{"formula": "F6 K1 Pd1", "sg": "R-3m", "xc": "r²SCAN", "bulk modulus [GPa]": 25}
{"formula": "Fe1 Pd5 Te1", "sg": "P4/mmm", "xc": "r²SCAN", "bulk modulus [GPa]": 145}
{"formula": "Sm1 Te6 Tl9", "sg": "I4/m", "xc": "r²SCAN+rVV10", "bulk modulus [GPa]": 31}
{"formula": "CaAg2ZnIn", "sg": "Imm2", "xc": "r²SCAN", "bulk modulus [GPa]": 56}
{"formula": "In1 Pd1 Pt1 Y1", "sg": "P-3m1", "xc": "r²SCAN", "bulk modulus [GPa]": 120}
{"formula": "As2 Co2 Nd1", "sg": "I4/mmm", "xc": "r²SCAN", "bulk modulus [GPa]": 116}
{"formula": "H6 Na3 Rh1", "sg": "Pnma", "xc": "r²SCAN", "bulk modulus [GPa]": 30}
{"formula": "CdZnTe2", "sg": "P-4m2", "xc": "r²SCAN+rVV10", "bulk modulus [GPa]": 47}
{"formula": "Cu3 K3 Nb2 S8", "sg": "C2/c", "xc": "r²SCAN+rVV10", "bulk modulus [GPa]": 21}
{"formula": "Sc2ZrPd4Ge4", "sg": "Immm", "xc": "r²SCAN", "bulk modulus [GPa]": 142}
{"formula": "Bi2 Ca1 Fe1 O6", "sg": "R3", "xc": "r²SCAN+U", "bulk modulus [GPa]": 112}
{"formula": "CsReO4", "sg": "Pnma", "xc": "r²SCAN", "bulk modulus [GPa]": 16}
{"formula": "CuZn2", "sg": "Cmcm", "xc": "r²SCAN", "bulk modulus [GPa]": 121}
{"formula": "Mg4NiAu3", "sg": "P4/mmm", "xc": "r²SCAN", "bulk modulus [GPa]": 94}
{"formula": "Ag1 Cu2 F6", "sg": "P2₁/c", "xc": "r²SCAN", "bulk modulus [GPa]": 68}
{"formula": "Si1 Sr2 Zn2", "sg": "C2/m", "xc": "r²SCAN", "bulk modulus [GPa]": 40}
{"formula": "Ca2 Pd2 Si1", "sg": "Fdd2", "xc": "r²SCAN", "bulk modulus [GPa]": 69}
{"formula": "La4 Pd1 S7", "sg": "C2/m", "xc": "r²SCAN", "bulk modulus [GPa]": 67}
{"formula": "Mo1 Ni5 Zn4", "sg": "P4/mmm", "xc": "r²SCAN", "bulk modulus [GPa]": 186}
{"formula": "Ba2 Eu3 Si7", "sg": "P-62m", "xc": "r²SCAN", "bulk modulus [GPa]": 54}
{"formula": "CH₄NaO₇P₂Sm", "sg": "P2₁/c", "xc": "r²SCAN+rVV10", "bulk modulus [GPa]": 63}
{"formula": "Y4GaS3", "sg": "I4/mmm", "xc": "r²SCAN", "bulk modulus [GPa]": 84}
{"formula": "Zr2SiSb3", "sg": "P-4m2", "xc": "r²SCAN", "bulk modulus [GPa]": 101}
{"formula": "ZnInGaO4", "sg": "R3m", "xc": "r²SCAN", "bulk modulus [GPa]": 181}